DFT results

Q: What does LDA give for Ba$_{2}$SrCaO$_{8}$ [Immm] (remark: doubtful: it includes the strain energy of another functional's geometry)?
A: The mixing energy relative to BaSrO$_{4}$ and BaCaO$_{4}$ in the Cmmm structure is -5.679 meV per atom.